When BaSrO₂₀ [P422, no. 89] (-2% uniaxial strain along [110]) is calculated with PBE+D3(BJ), the atomic volume is 13.5 Å3/atom. When W₃MoS₈ [Pmm2, no. 25] (+0.8% biaxial strain in the (010) plane) is calculated with GFN1-xTB (tight binding), the m_e* is 0.76 mₑ.